We ran r2SCAN+U on CsVF4 in P2/c (at 300 K) and found that its 100 × F_cubic/F_harmonic at classical thermal displacements is 22, its % of heat-carrying phonon scattering from 4ph processes is 18 and its percentage of lattice thermal conductivity from wave-like tunnelling is 27.
We ran DFT-r2SCAN on CuSnF6 in No. 2 (temp. 300 K) and found that its 100 × F_cubic/F_harmonic at classical thermal displacements is 20, its % of heat-carrying phonon scattering from 4ph processes is 11 and its percentage of lattice thermal conductivity from wave-like tunnelling is 8.
When K5CuPoO2 in No. 123 (temp. 300 K) is calculated with r2SCAN+rVV10, the 100 × F_cubic/F_harmonic at classical thermal displacements is 26, the % of heat-carrying phonon scattering from 4ph processes is 15 and the percentage of lattice thermal conductivity from wave-like tunnelling is 9.
When barium titanate (BaTiO3) in No. 15 (temp. 300 K) is calculated with DFT-r2SCAN, the 100 × F_cubic/F_harmonic at classical thermal displacements is 15, the % of heat-carrying phonon scattering from 4ph processes is 19 and the percentage of lattice thermal conductivity from wave-like tunnelling is 31.
When spinel Y2MgSe4 (temp. 300 K) is calculated with r2SCAN+rVV10, the 100 × F_cubic/F_harmonic at classical thermal displacements is 20, the % of heat-carrying phonon scattering from 4ph processes is 10 and the percentage of lattice thermal conductivity from wave-like tunnelling is 4.
When Y3MnInS7 in P63 (at 300 K) is calculated with DFT-r2SCAN, the 100 × F_cubic/F_harmonic at classical thermal displacements is 19, the % of heat-carrying phonon scattering from 4ph processes is 6 and the percentage of lattice thermal conductivity from wave-like tunnelling is 22.
When ordered SrTe0.75Se0.25 in No. 13 (temp. 300 K) is calculated with r2SCAN+rVV10, the 100 × F_cubic/F_harmonic at classical thermal displacements is 19 and the % of heat-carrying phonon scattering from 4ph processes is 11.
We ran r2SCAN+U on HfTaVO6 in P42nm (at 600 K) and found that its 100 × F_cubic/F_harmonic at classical thermal displacements is 20, its % of heat-carrying phonon scattering from 4ph processes is 11 and its percentage of lattice thermal conductivity from wave-like tunnelling is 18.
When magnesium sulfide (MgS) in No. 160 (temp. 600 K) is calculated with DFT-r2SCAN, the 100 × F_cubic/F_harmonic at classical thermal displacements is 29, the % of heat-carrying phonon scattering from 4ph processes is 22 and the percentage of lattice thermal conductivity from wave-like tunnelling is 3.
We ran DFT-r2SCAN on MgCdO2 in R-3m (at 300 K) and found that its 100 × F_cubic/F_harmonic at classical thermal displacements is 17, its % of heat-carrying phonon scattering from 4ph processes is 8 and its percentage of lattice thermal conductivity from wave-like tunnelling is 4.
When GdCuO3 in No. 62 (temp. 300 K) is calculated with DFT-r2SCAN, the 100 × F_cubic/F_harmonic at classical thermal displacements is 16, the % of heat-carrying phonon scattering from 4ph processes is 4 and the percentage of lattice thermal conductivity from wave-like tunnelling is 3.
We ran DFT-r2SCAN on CeCdAsO in No. 129 (temp. 300 K) and found that its 100 × F_cubic/F_harmonic at classical thermal displacements is 18, its % of heat-carrying phonon scattering from 4ph processes is 13 and its percentage of lattice thermal conductivity from wave-like tunnelling is 7.
We ran DFT-r2SCAN on platinum(II) sulfate (PtSO4) in No. 84 (temp. 600 K) and found that its 100 × F_cubic/F_harmonic at classical thermal displacements is 19, its % of heat-carrying phonon scattering from 4ph processes is 18 and its percentage of lattice thermal conductivity from wave-like tunnelling is 3.
When AgMnV2O7 in No. 5 (temp. 300 K) is calculated with r2SCAN+U, the 100 × F_cubic/F_harmonic at classical thermal displacements is 17, the % of heat-carrying phonon scattering from 4ph processes is 19 and the percentage of lattice thermal conductivity from wave-like tunnelling is 42.
When KIn(SeO3)2 in No. 62 (temp. 300 K) is calculated with DFT-r2SCAN, the 100 × F_cubic/F_harmonic at classical thermal displacements is 17, the % of heat-carrying phonon scattering from 4ph processes is 20 and the percentage of lattice thermal conductivity from wave-like tunnelling is 23.
We ran DFT-r2SCAN on Gd5Lu3O12 in I212121 (at 300 K) and found that its 100 × F_cubic/F_harmonic at classical thermal displacements is 15, its % of heat-carrying phonon scattering from 4ph processes is 3 and its percentage of lattice thermal conductivity from wave-like tunnelling is 7.